Computed values

Crystal & Symmetry & Functional & Hole mass (harmonic mean over directions) [m_e] \\
\hline
lutetium tantalum oxide LuTaO₄ & P-4m2, No. 115 & DFT (LDA) & 1.459 \\